Computed values

[DFT (r2SCAN)] BaPbTa₂O₆ (barium lead tantalum oxide) (No. 65), S substituting for O (S_O) (6-fold site), 1 of 18 replaced: density of states within about 0.4 eV of the Fermi energy = 0.298 states/eV per atom
[DFT (r2SCAN)] Y₂Cu₇Al intermetallic (No. 115), Li substituting for Cu (Li_Cu) (site 2 of 5), 1 of 28 replaced: ΔE_sub = 0.1 eV
[DFT (r2SCAN)] Ca₂AgGaN (calcium silver gallium nitride) (No. 11), (010) surface plane, film thickness 5.4 Å: computed E_gap = 0.0 eV
[DFT (r2SCAN)] Sr₂NiO₃Cl, (100) film, thickness ≈ 8 Å, V substituted for the outermost Ni: net magnetization = 0.2 μB/atom